Simulation summary

| compound | space group | system | theory | remark | result |
|---|---|---|---|---|---|
| the gas-phase ligand exchange WH2Br3 + SiH4 → WH3Br2 + SiH3Br | - | - | r2SCAN-D4//ωB97X-D3(BJ) | not checked against measurements; strong spin-orbit coupling is left out | enthalpy change from reactants to products at 298 K 37.6 kJ/mol |
| gas-phase ligand substitution of Si(OCH₃)₄ with SiH₃N(CH₃)₂, giving Si(N(CH₃)₂)(OCH₃)₃ and releasing SiH₃OCH₃ | - | - | PW6B95-D3(BJ)//ωB97X-D3(BJ) | not checked against measurements | singlet TS enthalpy at 298 K with respect to the isolated reactants (step 2 of 2) 24.7 kJ/mol |
| interstitial chlorine just below the aluminum-terminated (001) surface of θ-phase CuAl₂ | - | 1.4 Cl nm⁻², minimum-energy site for 2.15 Å ≤ depth ≤ 5 Å | RPBE on rescaled rev-vdW-DF2 geometries | the same calculation in rev-vdW-DF2 missed its lab check on pure metals; metastable, as a structure with a displaced host atom lies lower | E_abs of Cl (gas ref. HCl − 0.5 H₂, exothermic negative) 2.73 eV; energy difference ΔE with respect to Cl at the surface adsorption site 4.02 eV |
| reaction NiCp(NO)* → Ni(cyclo[CCHCHCHCH])(NO)* + H* on Ni/Si-terminated NiSi(111) precovered with 2.6 N(CH3)2 per nm² | - | surface cell area 1.16 nm² | harmonic transition-state theory on optB88-vdW//rev-vdW-DF2 | the same calculation in rev-vdW-DF2 missed its lab check on clean surfaces' barriers; the layer rearranges into a higher form than its reference, and a lower one may exist; a lower path may have been missed; may be too fast, as any rise to the separated fragments isn't counted | log10 of the reactive sticking probability at 300 °C, assuming no blocking by the layer 0.0 |
| TaN | P-62m | B interstitial defect, competing low-energy geometry, B_N plus the kicked-out N in an off-lattice position, B coordination: 5 Ta + 1 N, d(B–nearest ideal N site) = 0.06 Å | r²SCAN | - | smallest ħω of the three localized B modes in a rigid host lattice 83 meV; second-lowest of the three local vibrational mode energies of B (host atoms fixed) 88 meV; highest of the three localised-mode energies of boron (frozen host) 96 meV |
| gas-phase dissociative electron attachment e⁻ + BMe2(dmp) → BMe(dmp) + CH3⁻ | - | dmp: 3-dimethylaminopropyl | CCSD(T)//ωB97X-D3(BJ) | not checked against measurements | thermochemical reaction threshold ΔE(0 K) 4.00 eV |
| rupture of the Si–N linkage of Si(OH)₃–N(SiH₃)₂ (a molecular model of silicon nitride) by H₃PO₄ and H₃O⁺ acting together in water | - | 3 more waters included explicitly, 1 mol dm⁻³ etchant with its components already associated, proceeds associatively | ωB97M-V/C-PCM//B3LYP-D4 | this method missed its lab check; the change with temperature is unreliable; ωB97M-V's Si-N barriers are far below those from measured etch rates | log10(k_Eyring/s⁻¹) per bond at 80 °C with 1 mol/L pre-associated etchant 3.1; log10(k_Eyring/s⁻¹) per bond at 160 °C with 1 mol/L pre-associated etchant 2.9 |
| MgZn₃Se₄ | P-43m | Na at the Mg position, atomically ordered alloy | r²SCAN | - | nearest-neighbour Na–Se distance, charge state 0 2.67 angstrom; displacement of Na from the lattice site in charge state 0 0.17 angstrom |
| GaN | P63mc | interstitial F at the threading edge (a-type) dislocation, Burgers vector 1/3⟨11-20⟩, line along [0001], glide plane (1-100), core structure: 8 ring, one defect per 10.4 Å of line | r²SCAN | not checked against measurements | Fermi level above the bulk VBM at which the defect at the core changes between charge states 0 and -1 0.82 eV; charge transition level ε(+3/+2) in the bulk, relative to the VBM 0.02 eV; charge transition level ε(+2/-1) in the bulk, relative to the VBM 0.34 eV |
| surface reaction N₂H₄(ads) → 2 NH₂(ads) on Ru(10-15) with 1.8 EtCp per nm² coadsorbed | - | surface cell area 1.69 nm² | RPBE//rev-vdW-DF2 | any barrier to entering the layer is left out | apparent activation energy relative to the gas-phase reactant -0.35 eV |
| BSG (Si₃₀B₈O₇₂, B:Si = 4:15) | - | one N2 molecule, at one cell's bottleneck, in a ring of 6 Si, 2 B and 8 O atoms, centred 1.99 Å from the nearest atom of the undisturbed glass, closest contact N to O 2.64 Å, at the transition state | r2SCAN+rVV10 | the glass is a bond-switching model | net Bader charge on the molecule -0.01 e; molecular bond length d 1.112 angstrom; largest single-atom displacement of the glass network 0.69 angstrom; glass strain energy 0.46 eV |
| hydroxylated monoclinic HfO2(-111), with 2.3 terminal OH and 2.3 bridging OH per nm² | - | band of the O-H stretch of weakly hydrogen-bonded OH bonded to Al and Hf (one mode per cell) at the reacting site after the step O-H* + AlEt3 → O-AlEt2* + C2H6, 1.3 nm² cell | rev-vdW-DF2 | such values missed their lab check in r2SCAN+rVV10; the product may have lower forms | harmonic vibrational wavenumber ν̃ 3587 cm-1 |
| the reaction Mo((CH3)3CN)2(N(CH3)2)2* → Mo((CH3)3CN)2(N(CH3)2)* + N(CH3)2* on Mo/Si-terminated tetragonal MoSi2(110) | - | - | harmonic transition-state theory on RPBE//rev-vdW-DF2 | only an estimate, as no saddle converged; the reactant is unbound in this method, so this means little | log10(k_f/s⁻¹) at 200 °C 10.8; log10(k_f/s⁻¹) at 300 °C 11.3; log10(k_f/s⁻¹) at 400 °C 11.8 |
| mercury-doped InP (F-43m) with a dopant concentration of 6.1×10²⁰ atoms/cm³ (3.12% of the indium replaced) | - | ordered doping with neutral centers, lattice parameters constrained to undoped r2SCAN+rVV10 values, excluding spin-orbit coupling | r²SCAN | not checked against measurements | Fermi level depth below the valence band maximum (undoped host, rigid-band approximation, same hole concentration) 0.175 eV; Fermi-level density of states N(E_F) for the same number of holes in rigid host bands 5.3e+21 per eV per cm³ |
| alpha-quartz SiO₂ | - | vacancy–Al defect pair (Va_O–Al_Si), net spin moment: 1 μB for charge 0, 0 μB for charge -1 | DD-r2SCAN | one charge is never the lowest (negative U); such values missed their lab check | Franck–Condon shift d_FC in charge state 0, from the geometry of charge state -1 1.95 eV; Huang–Rhys factor in charge state 0, starting from the geometry of charge state -1 50; accepting-mode phonon energy ħΩ for charge state 0, along the 0/-1 configuration coordinate 34 meV; Franck–Condon shift d_FC in charge state -1, from the geometry of charge state 0 2.33 eV; Huang–Rhys factor in charge state -1, starting from the geometry of charge state 0 41; accepting-mode phonon energy ħΩ for charge state -1, along the 0/-1 configuration coordinate 52 meV |
| diffusion of the interstitial C along the (103)[010] symmetric tilt grain boundary in C11b WSi2 | - | - | PBEsol | not checked against measurements | energy of the defect at the boundary minus that of the same defect in bulk WSi₂ -2.63 eV |
| transition state of the gas-phase protolysis TaH2Cp2(OH) + H2O → TaHCp2(OH)2 + H2 | - | on the singlet potential energy surface | ωB97X-D3(BJ) | - | length of the Ta-H bond being cleaved 1.96 angstrom; Ta–H Mayer BO (bond being broken) 0.49; length of the H-O bond being cleaved 1.32 angstrom; H–O Mayer BO (bond being broken) 0.35; Ta···O separation in the nascent bond 2.20 angstrom; Mayer bond order (MBO) of the Ta–O bond being formed 0.55 |
| Ir(MeCp)(chd) adsorbed on Ir(211) precovered with 7.7 NH per nm² | - | 1.82 nm² cell, chd: 1,3-cyclohexadiene | rev-vdW-DF2 | this method missed its lab check on clean surfaces; an adsorbate's ring lies on the surface, and has nearly left its metal | adsorption energy E_ads (negative = bound) -1.80 eV |
| alpha-Al₂O₃ | R-3c | Re at the Al position, net spin moment: 2 μB for charge +2, 3 μB for charge +1 | DD-r2SCAN | such values missed their lab check | classical (Franck-Condon) emission energy for radiative electron capture at charge +2 6.17 eV; vertical absorption energy for exciting an electron from the defect at charge +1 to the conduction band 8.62 eV; vertical emission energy for radiative hole capture at charge state +1 1.53 eV; optical ionization energy (vertical) for hole detrapping from charge +2 3.97 eV |
| AlN(0001) with 0.75 F per top-layer Al atom | - | F atom (bonded to W; F-W 1.80 Å; one of 3 alike) of intact adsorbed WF6, 1.00 nm⁻² coverage | r2SCAN ΔSCF on r2SCAN+rVV10 geometries | not checked against measurements; the slab has an unscreened polarization field; a bond of the surface opens; less sure, as electrons probably drifted into a level that the hole pulls down | F 1s core-electron binding energy shift (ΔCEBE) relative to F bound to W in an isolated WF₆ molecule -0.10 eV; F 1s core-level shift minus its initial-state part, relative to F bonded to W in gas-phase WF₆ -1.36 eV |
| clean Mo(110) surface | - | F atom (bonded to Ti) of intact adsorbed TiF4, 0.89 nm⁻² coverage | r2SCAN ΔSCF on r2SCAN+rVV10 geometries | not checked against measurements | ΔBE(F 1s) vs. F bonded to Ti in TiF₄(g) (adsorbate-free surface work function Φ added) -4.13 eV; F 1s BE shift, initial-state part (adsorbate-free surface WF added, reference: F bonded to Ti in gas-phase TiF₄) -1.45 eV; F 1s BE shift due to final-state effects, referenced to F bound to Ti in TiF₄ vapor (WF of the adsorbate-free surface added to the BE) -2.68 eV |
| Si(100)-(2×1) with one OH and one H coadsorbed on each dimer in a non-alternating arrangement along the row | - | C atom (in a molecule with no bond to the surface; bonded to H and 2 C; one of 5 alike) of intact adsorbed benzaldehyde, 0.85 nm⁻² coverage | HSE06 ΔSCF on r2SCAN+rVV10 geometries | its lab check passed, but had no case like this; the surface is metastable, as it has a lower form; at best metastable, as a reacted form is lower; less sure, as electrons probably drifted into a level that the hole pulls down | BE(C 1s) relative to E_vac of the surface prior to adsorption (single-line experimental calibration) 290.05 eV |
| gas-phase proton-transfer reaction MoO₂(CH₃O)Br + CH₃OH → MoO₂(CH₃O)₂ + HBr | - | - | ωB97M-V//ωB97X-D3(BJ) | - | Eckart tunneling correction factor for the highest transition state at 100 °C 1.3; Eckart tunneling correction factor for the highest transition state at 200 °C 1.2; Eckart tunneling correction factor for the highest transition state at 300 °C 1.1; Eckart tunneling correction factor for the highest transition state at 400 °C 1.1 |
| BiSbTe3 | P2/m | Hf on Sb's site, an ordered alloy | r2SCAN+rVV10 with HSE06 band edges + a hydrogenic model with r2SCAN's band mass | an unsure finite-size correction; spin-orbit coupling matters here, and is left out; less sure for a partly filled d or f shell; this method missed its lab check | donor level (+/0) above E_v 0.60 eV; donor level (+/0) below E_c 0.00 eV |